First-principles data

According to r2SCAN with the coupling to phonons, In3Se2S2 (C2/m, monoclinic) has a linear specific heat coefficient γel (r2SCAN, incl. any SOC correction) of 4.75 mJ/(mol K²).

At the DFT-r2SCAN level, the (111) surface of Cs2LiTbCl6 (Fm-3m) shows a surface energy per unit area of 0.19 J m⁻².

At the DFT-HSE06 level, magnesium orthogermanate (Pnma, orthorhombic) (temperature: 300) shows a BTE-predicted c-direction phonon thermal conductivity κph at 300 K in HSE06 of 8.54 W/m-K.

At the DFT-HSE06 level, CaBi4S7 (C2/m) shows a theoretical bandgap energy of 1.61 eV.

At the perturbation theory (r2SCAN) level, thallium bismuth sulfide (R-3m, rhombohedral) shows a high-frequency dielectric constant used as input to AMSET of 12.5.

According to DFT-r2SCAN, CaCuAs2 (Pnma, orthorhombic) has an elastic shear modulus of 28 GPa and a tensile modulus of 74 GPa.

According to DFT-HSE06, LiCa2FeN2 (P42/mnm, tetragonal) (remark: without scattering by spins) has a κL along a at 300 K (HSE06, BTE) of 8.71 W/m-K, a lattice contribution to the thermal conductivity along b at 300 K (Boltzmann transport, HSE06 hybrid functional) of 8.71 W/m-K, a BTE-predicted c-direction phonon thermal conductivity κph at 300 K in HSE06 of 7.03 W/m-K, an isotropic average of κl at 300 K in the absence of isotopic disorder (HSE06 Boltzmann transport calculation) of 8.35 W/m-K and a κph at 300 K along the most thermally conductive direction, from the BTE at the HSE06 level of 8.71 W/m-K.

According to Meep, on r2SCAN with the gap of HSE06, Ta2Sb4O11 (P-1, triclinic) has an efficiency η of a metalens zone (λ = 532 nm) of 46.6 %.